DFT results

formula, space group, case, functional, remark, result
titanium monosilicide (TiSi), Pnma, "Be incorporated on the Si sublattice, chemical potentials bounded by the elemental phases or spontaneous vacancy formation, competing compounds not considered", DFT (r2SCAN), not checked against measurements, heat of solution of bulk beryllium at the Ti-rich limit -0.84 eV; heat of solution of bulk beryllium at the Si-rich limit 0.77 eV
Ta4N5, I4/m, Ga incorporated on the Ta sublattice, RPBE on r2SCAN geometries, not checked against measurements, "Ga impurity formation energy, referenced to bulk Ga and bulk Ta 3.07 eV"
amorphous As2Se3, -, "one Ar atom, at one cell's lowest site, centred 2.83 Å from the nearest atom of the undisturbed glass, closest contact Ar to Se 3.26 Å", PBE0-D3(BJ) on r2SCAN+rVV10 geometries, not checked against measurements; a learned potential made the glass, "ΔE_sol (free gas → dissolved state, negative if exothermic) -0.03 eV"
RuTi, Pm-3m, "Re on Ti's site, rich limits set by the pure elements or spontaneous vacancies, ignoring other compounds", PBEsol on r2SCAN geometries, not checked against measurements; may not be converged with the cell's size, heat of solution of bulk rhenium at the Ru-rich limit 0.88 eV; heat of solution of bulk rhenium at the Ti-rich limit 2.39 eV
additional sodium atom in the amorphous GeSe matrix, -, "charge state q = +1, electron chemical potential at midgap, average over the cells' most stable sites", DFT (r2SCAN), not checked against measurements; a learned potential made the glass, E_sol vs. bulk Na -1.78 eV; solution energy with a gas-phase Na atom as reference -2.86 eV
trimolybdenum silicide (Mo3Si), Pm-3n, Be incorporated on the Mo sublattice, DFT (r2SCAN), not checked against measurements, "Be impurity formation energy, referenced to bulk Be and bulk Mo 1.51 eV"
ruthenium monosilicide (RuSi), Pm-3m, Pt incorporated on the Ru sublattice, optB86b-vdW on r2SCAN geometries, not checked against measurements; may not be converged with the cell's size, "Pt impurity formation energy, referenced to bulk Pt and bulk Ru 1.24 eV"
interstitial Mo in a-SiCN:H with 21 at.% H, -, "defect charge 0, energetically preferred site of each cell, arithmetic mean over cells", DD-PBE0 on r2SCAN geometries, not checked against measurements; the glass is a bond-switching model; the guest binds to a flaw of the glass in some cells; the glass settled further in some cells, solution energy with a gas-phase Mo atom as reference -4.96 eV
Pd2Si, P-62m, "Mn on Si's site, the lowest of the inequivalent sites, rich limits set by the pure elements or spontaneous vacancies, ignoring other compounds", optB86b-vdW on r2SCAN geometries, not checked against measurements, heat of solution of bulk manganese at the Pd-rich limit -0.40 eV; heat of solution of bulk manganese at the Si-rich limit 1.63 eV
tantalum disilicide (TaSi2), P6_222, Pd incorporated on the Si sublattice, DFT (r2SCAN), not checked against measurements, "Pd impurity formation energy, referenced to bulk Pd and bulk Si 0.72 eV"
niobium nitride (NbN), P-6m2, "Pt incorporated on the Nb sublattice, chemical potentials bounded by the elemental phases or spontaneous vacancy formation, competing compounds not considered", RPBE on r2SCAN geometries, not checked against measurements, heat of solution of bulk platinum at the Nb-rich limit 4.32 eV; heat of solution of bulk platinum at the N-rich limit 2.41 eV
tungsten disilicide (WSi2), I4/mmm, "Nb incorporated on the W sublattice, chemical potentials bounded by the elemental phases or spontaneous vacancy formation, competing compounds not considered", RPBE on r2SCAN geometries, not checked against measurements; may not be converged with the cell's size, heat of solution of bulk niobium at the W-rich limit -0.53 eV; heat of solution of bulk niobium at the Si-rich limit -1.44 eV
NbAl3, I4/mmm, Mn on Nb's site, RPBE on r2SCAN geometries, not checked against measurements, "Mn impurity formation energy, referenced to bulk Mn and bulk Nb 1.12 eV"
an extra Zr atom in amorphous W50Si20N30, -, "relaxed from the largest voids, mean over sites", RPBE on r2SCAN geometries, not checked against measurements; a learned potential made the glass; the glass settled further at some sites, E_sol vs. bulk Zr -0.94 eV
zirconium disilicide (ZrSi2), Cmcm, "Cd incorporated on the Si sublattice, lowest-energy inequivalent site", optB86b-vdW on r2SCAN geometries, not checked against measurements, "Cd impurity formation energy, referenced to bulk Cd and bulk Si 0.77 eV"
titanium disilicide (TiSi2), Cmcm, "Mn incorporated on the Si sublattice, lowest of the nonequivalent sites, elemental-reference or zero-vacancy-energy bounds for the rich limits, equilibrium with other compounds disregarded", DFT (r2SCAN), not checked against measurements, heat of solution of bulk manganese at the Ti-rich limit -0.39 eV; heat of solution of bulk manganese at the Si-rich limit 0.32 eV
an extra W atom in hydrogenated amorphous silicon nitride (SiN:H) with 20% H, -, "charge +4, Fermi level at mid-gap, mean over cells' lowest sites", r2SCAN+rVV10 on r2SCAN geometries, not checked against measurements; the glass is a bond-switching model; the guest binds to a flaw of the glass in some cells, E_sol vs. bulk W 8.60 eV; solution energy with a gas-phase W atom as reference 0.25 eV
Ru2Al3, I4/mmm, "Sn incorporated on the Ru sublattice, chemical potentials bounded by the elemental phases or spontaneous vacancy formation, competing compounds not considered", optB86b-vdW on r2SCAN geometries, not checked against measurements, heat of solution of bulk tin at the Ru-rich limit 2.71 eV; heat of solution of bulk tin at the Al-rich limit 1.04 eV
additional calcium atom in the amorphous TiO2 matrix, -, "charge state q = +2, electron chemical potential at midgap, average over the cells' most stable sites", PBEsol on r2SCAN geometries, not checked against measurements; a learned potential made the glass, E_sol vs. bulk Ca -6.39 eV; solution energy with a gas-phase Ca atom as reference -8.49 eV
Ga2O3 in the amorphous state, -, "one N2 molecule, guest in the most stable position of one cell, its centre 2.12 Å from the nearest atom of the empty glass, nearest guest–host pair N–O at 2.47 Å", PBE0-D3(BJ) on r2SCAN+rVV10 geometries, not checked against measurements; a learned potential made the glass, "ΔE_sol (free gas → dissolved state, negative if exothermic) 0.93 eV"
additional nickel atom in the amorphous MgAl2O4 matrix, -, "charge state q = +2, electron chemical potential at midgap, average over the cells' most stable sites", PBEsol on r2SCAN geometries, not checked against measurements; a learned potential made the glass, E_sol vs. bulk Ni 2.59 eV; solution energy with a gas-phase Ni atom as reference -2.87 eV
platinum dialuminide (PtAl2), Fm-3m, "vanadium incorporated on the Pt sublattice, chemical potentials bounded by the elemental phases or spontaneous vacancy formation, competing compounds not considered", PBEsol on r2SCAN geometries, not checked against measurements, heat of solution of bulk vanadium at the Pt-rich limit 4.62 eV; heat of solution of bulk vanadium at the Al-rich limit 2.02 eV
additional cobalt atom in the amorphous MgSiO3 matrix, -, "charge state q = -1, electron chemical potential at midgap, average over the cells' most stable sites", HSE06 on r2SCAN geometries, not checked against measurements; a learned potential made the glass; the glass settled further in some cells, solution energy with a gas-phase Co atom as reference 0.47 eV
dimolybdenum carbide (Mo2C), Pbcn, "Nb incorporated on the Mo sublattice, chemical potentials bounded by the elemental phases or spontaneous vacancy formation, competing compounds not considered", optB86b-vdW on r2SCAN geometries, not checked against measurements, heat of solution of bulk niobium at the Mo-rich limit -0.69 eV; heat of solution of bulk niobium at the C-rich limit -0.97 eV